Calculations on tetragonal Mo2Co5NiAl4 (space group #139) with r2SCAN+rVV10 yield a density of electronic states g(E) within roughly 0.4 eV on either side of the Fermi level of 0.605 states/eV per atom.

Calculations on La4OsRhFe2Si8 (space group Cm) (+0.5% biaxial strain in the (001) plane) with DFT (PBEsol) yield a density of electronic states g(E) within roughly 0.4 eV on either side of the Fermi level of 0.543 states/eV per atom, a ΔE vs. the undeformed cell of 0.612 meV atom⁻¹ and a mean in-plane stress σ∥ (positive = tensile) of 1.234 GPa.

With r2SCAN+D3(BJ), we obtain for hexagonal Ti3C2As (space group #194) (ε_biax = -3% in the (10-10) plane, all other strains zero) a density of electronic states g(E) within roughly 0.4 eV on either side of the Fermi level of 0.374 states/eV per atom, a ΔE vs. the undeformed cell of 34.42 meV atom⁻¹ and a mean in-plane stress σ∥ (positive = tensile) of -16.68 GPa.

Calculations on trigonal ordered VPtSe2.5Te1.5 (space group #156) with DFT (LDA) yield a density of electronic states g(E) within roughly 0.4 eV on either side of the Fermi level of 0.628 states/eV per atom, a spin polarisation near the Fermi level of 55.11 % and a largest single-site spin moment (m_max) of 1.419 μ_B.